Computed values

Formula	Space group	Functional	Remark	Energy relative to the composition-weighted average of InP and InN in their F-43m forms [meV atom⁻¹]
In2PN	P-4m2	DFT (r2SCAN)	doubtful: it includes the strain energy of another functional's geometry	158.5